Simulation summary

DFT-HSE06 run on Sc3GaN4 (C2/m), (0 1 0)-oriented surface, slab thickness = 7.8 Å finished: mean distance to the nearest neighbour = 2.055 Å, distance between the film's outermost nuclei = 6.181 Å, shortest distance between two atoms = 1.926 Å
DFT-HSE06 run on Sc2InAl5N8 (Pm), neutral N vacancy (site 5 of 8), 32-atom cell finished: calculated widest gap near the Fermi level = 2.477 eV, calculated gap between filled and empty levels = 0.000 eV
DFT-HSE06 run on Ca2Ir2GeSi (P4mm), neutral missing Ir atom (VIr), 24-site supercell, all Δμ = 0 relative to the elemental phases (remark: doubtful: it includes the strain energy of another functional's geometry) finished: formation energy = 2.20 eV
DFT-PBEsol run on Cd4Hg2Se3Te3 (Pm), neutral missing Hg atom (VHg) (site 2 of 2), 24-site supercell, all Δμ = 0 relative to the elemental phases finished: formation energy = 1.74 eV
DFT-r2SCAN run on Au4Al (P213), (0 0 1)-oriented surface, slab thickness = 3.5 Å finished: surface energy = 0.92 J/m2
HSE12s run on MnRh6Al5 (Cmmm), (0 1 0)-oriented surface, slab thickness = 6.3 Å (remark: doubtful: it includes the strain energy of another functional's geometry) finished: surface energy = 2.29 J/m2
BLYP run on Hf2NbSb (P4/mmm), Ti substituting for Nb, 1 in 8 finished: density of states within about 0.4 eV of the Fermi level = 0.752 states/eV per atom
r2SCAN+SOC run on Au4Cu2LiZn2 (C2/m) finished: formation energy = -0.23 eV/atom
DFT-PBEsol run on TaPd (P4/nmm), Pb substituting for Pd, 1 in 16 finished: density of states within about 0.4 eV of the Fermi level = 0.686 states/eV per atom
r2SCAN+D3(BJ)+SOC run on Ta3S5 (P1), Cl on the S site (ClS) (site 7 of 10), on 1 of 20 sublattice sites finished: calculated gap between filled and empty levels = 0.000 eV
rev-vdW-DF2 run on Co2ZrSi2 (I4/mmm), Ir on the Co site (IrCo), doped with 25% iridium finished: density of states within about 0.4 eV of the Fermi level = 0.541 states/eV per atom
DFT-HSE06 run on SrS2O6, sheet finished: electron affinity = 1.82 eV
HSEsol run on Cu2InBi2Se2O4 (I4/mmm), Sn on the In site (SnIn), on 1 of 4 sublattice sites finished: density of states within about 0.4 eV of the Fermi level = 0.174 states/eV per atom
DFT-HSE06 run on TiRhSi (Pnma) finished: density of states within about 0.4 eV of the Fermi level = 0.557 states/eV per atom
HSEsol run on Pd2Bi (P-62m) finished: calculated band gap = 0.00 eV [experiment: Pd2Bi (B8_1, P63/mmc): band gap 0 eV (a metal, no gap)]
B3LYP run on YScCuS2Te2O14 (P1) finished: magnetic moment = 0.05 μB/atom
DFT-r2SCAN run on ZrS2 (P21/m) finished: volume = 20.5 Å³/atom
PET-MAD-S 1.6 (machine-learned potential) run on Ti3MoIr2 (Cmmm) finished: shear modulus (Hill average) = 83.95 GPa, Young's modulus (Hill average) = 218.9 GPa, Poisson's ratio (Hill average) = 0.304, longitudinal speed of sound in a polycrystal = 5.108 km/s, transverse speed of sound in a polycrystal = 2.713 km/s, elastic Debye temperature = 364.8 K
SevenNet-0 (machine-learned potential) run on Ta2Ru3Co3 (P-4m2), Ir on the Co site (IrCo) (next to 4 Co, 4 Ru and 4 Ta), on 1 of 12 sublattice sites finished: substitution energy = -0.80 eV
HISS+SOC run on In3P2Sb (Cmc21), (1 1 0)-oriented surface, slab thickness = 12.7 Å finished: electron affinity = 3.76 eV
r2SCAN+rVV10 run on BaMgLaRuO6 (I-4), Sr substituting for Ba, 1 in 4 (remark: not the ground state) finished: net spin moment of the cell = 12 μB, largest spin moment on one atom = 1.732 μB
DFT-r2SCAN run on YMnNiGe2 (I-4m2), (1 0 0)-oriented surface, slab thickness = 6.0 Å (remark: doubtful) finished: spin polarisation near the Fermi level = -9.00 %
DFT-r2SCAN run on Li2CdSb (Fm-3m), (1 1 0)-oriented surface, slab thickness = 9.5 Å finished: calculated band gap = 0.00 eV
DFT-r2SCAN run on MgGeP2 (I-42d), N substituting for P, 1 in 16 finished: calculated widest gap near the Fermi level = 1.531 eV, calculated gap between filled and empty levels = 1.531 eV [experiment: undoped MgGeP2 (sphalerite, F-43m): band gap 2.0 eV]
DFT-r2SCAN run on InAlBSb3 (Imm2) finished: density of states within about 0.4 eV of the Fermi level = 0.074 states/eV per atom, shear modulus (Hill average) = 32.93 GPa, Young's modulus (Hill average) = 83.41 GPa, Poisson's ratio (Hill average) = 0.266, longitudinal speed of sound in a polycrystal = 4.428 km/s, transverse speed of sound in a polycrystal = 2.499 km/s
DFT-r2SCAN run on CrHg5O6 (C2/c), neutral missing Hg atom (VHg) (site 2 of 3), 24-atom supercell finished: calculated widest gap near the Fermi level = 1.082 eV, calculated gap between filled and empty levels = 1.082 eV
PET-OMat-S+D3(BJ) (machine-learned potential) run on ScAgTe2 (P-421m) finished: volume = 25.3 Å³/atom
DFT-r2SCAN run on MgSc6HfO12 (C2), neutral Hf-on-Sc antisite defect (HfSc) (site 2 of 4), 40-atom supercell finished: net spin moment of the cell = 1 μB, largest spin moment on one atom = 0.192 μB
DFT-HSE06 run on Zr6N5 (C2/m), (1 1 0)-oriented surface, slab thickness = 9.3 Å finished: work function = 3.29 eV
DFT-PBEsol run on LaRuIn4 (Pmma) finished: elastic Debye temperature = 254.3 K
PET-OMAD-S (machine-learned potential) run on Ti2VIr3 (P4/mmm) finished: lowest optical phonon at the zone centre (negative if imaginary) = 57.37 cm⁻¹
TASK run on In2Te3, Sn substituting for In (site 1 of 2) in a sheet, 1 in 14 finished: work function = 4.97 eV